Compound; Symmetry; Case; Method; Remark; Mean distance between thermal kinks (estimated at 25 °C for independent kinks) [nm]
Cu; Fm-3m; kink in the step along [011] on the (100) surface, unreconstructed, from the vicinal (11 -2 1) surface with kinks 7.6 Å apart and terraces 9.3 Å wide; PBEsol; "the same calculation in r2SCAN+rVV10 missed its lab check; not converged with the slab's thickness or the k-mesh"; 29